Calculated properties

## N₁₁Nd₃Si₆ (No. 14)
r²SCAN results
volume: 12.2 Å³/atom

## S₇Ta₄Te (No. 186)
r2SCAN+rVV10 results
largest atomic moment: 0.23 μB
magnetisation: 0.00 T
size of the spin polarisation at Fermi level: 0.00 %
lead of parallel spins over the best other order: -14 meV per magnetic atom